According to WC, HfZrTa2V4Ge4 (space group I4mm) (remark: doubtful: it includes the strain energy of another functional's geometry) has an energy of mixing from HfTaV2Ge2 and ZrTaV2Ge2 in the P4mm structure of 0.057 meV/atom.